Computed values

r2SCAN on r2SCAN+rVV10 geometries run on clean (111) surface of iridium, surface Ir atom (bonded to H and 9 Ir, and to C of the adsorbate; 0.2 Å above the adsorbate-free surface's top heavy atom) beside the adsorbed product of the step Me* → CH2* + H* (earlier: Me is adsorbed alone), surface coverage 0.98 nm⁻² (remark: the product may have lower forms) finished: Bader charge on Ir in the ground state = 0.08 e, Ir Bader charge (core-hole state, incl. hole charge) = -0.09 e